Simulation summary

SrPdPb$_3$ (space group I4mm) was studied in r²SCAN+rVV10+SOC (remark: doubtful), where its near-Fermi-level density of states (DOS, window half-width ≈ 0.2 eV) equals 0.330 states/eV per atom.
Within r²SCAN+D3(BJ), HfTaSnSe6 (space group Cm) is found to have a near-Fermi-level density of states (DOS, window half-width ≈ 0.2 eV) of 0.235 states/eV per atom.